Compound & Space group & Theory & Result \\
\hline
La$_{2}$NiPt$_{3}$Ge$_{4}$ & P$\bar{4}$m2, no. 115 & r2SCAN & 5d orbital population per La atom (occupied states) 2.2; La 5d-band center vs. E$_{F}$ (occupied states) -2.81 eV; 4f orbital population per La atom (occupied states) 0.2; La 4f-band center vs. E$_{F}$ (occupied states) -2.11 eV; 3d orbital population per Ni atom (occupied states) 8.9; Ni 3d-band center vs. E$_{F}$ (occupied states) -1.67 eV \\
Hf$_{3}$Cu$_{4}$Si$_{4}$ & Immm, no. 71 & r2SCAN & 5d orbital population per Hf atom (occupied states) 3.3; Hf 5d-band center vs. E$_{F}$ (occupied states) -2.71 eV; 3d orbital population per Cu atom (occupied states) 9.6; Cu 3d-band center vs. E$_{F}$ (occupied states) -4.25 eV; 3p orbital population per Si atom (occupied states) 3.3; Si 3p-band center vs. E$_{F}$ (occupied states) -4.00 eV \\